Simulation summary

## Cl|Si3|CN at −2% strain with 6×10¹² electrons per cm²
r²SCAN results
Stark shift ΔE$_{g}$: 0 meV

## 1.5% compressively strained, Cl/H-terminated Si$_{1}$Ge$_{1}$ slab with an areal hole concentration of 8×10¹² cm⁻²
VASP (PBE, rigid bands) results
Stark shift ΔE$_{g}$: -57 meV

## Br/Si$_{2}$/CH3 under 2.5% compressive strain with an electron density of 1.2×10¹³ cm⁻²
Quantum ESPRESSO (PBE, charged gate) results
Stark shift ΔE$_{g}$: 22 meV
applied gate voltage: 1.32 V
CET: 1.40 nm

## F|Si2Ge1|H at −1% strain with 15×10¹² holes per cm²
Quantum ESPRESSO (PBE, charged gate) results
Stark shift ΔE$_{g}$: -85 meV
CET: 1.91 nm